First-principles data

the aqueous cleavage of the Zr-O bond of Zr(OH)3-OZr(OH)3 (a cluster model of ZrO2) by H2SO4 (3 further explicit waters, etchant at 1 mol/L, its parts already together, a path on which the metal first binds the new group) was studied in r²SCAN-D4/SMD//B3LYP-D4 (remark: this method missed its lab check; includes the metal's uptake of water; the metal may hold too few waters; forms with a further bridge, which can be much lower, were left out), where its free energy of the pre-reaction complex with respect to the isolated reactants at 25 °C equals -111.4 kJ mol⁻¹, its Gibbs free energy of the first transition state (Zr-O bond formation) relative to the separated reactants at 25 °C equals -83.5 kJ mol⁻¹, its G_rel of the 1st intermediate (intact bond, new metal-bound group other than H2O, T = 25 °C, referenced to separated reactants) equals -143.9 kJ mol⁻¹, its Gibbs free energy of the second intermediate (bond intact, new non-water ligand on the metal) relative to the separated reactants at 25 °C equals -116.6 kJ mol⁻¹, its ΔG(TS3, Zr–O cleavage) vs. separated reactants at 25 °C equals -98.5 kJ mol⁻¹ and its relative Gibbs energy of the post-reaction complex (25 °C, separated reactants as zero) equals -107.1 kJ mol⁻¹. the Ti-N bond-breaking reaction in wet etching of an oxidized titanium nitride surface (modeled as the cluster Ti(OH)3-NHTi(OH)3) by aqueous OH⁻ (3 additional explicit water molecules, 1 M etchant, hydrolysis) was studied in ωB97M-V/SMD//B3LYP-D4 (remark: this method missed its lab check; includes the metal's uptake of water; the metal may hold too few waters; forms with a further bridge, which can be much lower, were left out), where its free energy of the pre-reaction complex with respect to the isolated reactants at 25 °C equals -63.4 kJ mol⁻¹, its Gibbs energy of the transition state relative to the separated reactants (Ti-N breaks and H transfer, 25 °C) equals -48.7 kJ/mol and its relative Gibbs energy of the post-reaction complex (25 °C, separated reactants as zero) equals -104.5 kJ mol⁻¹.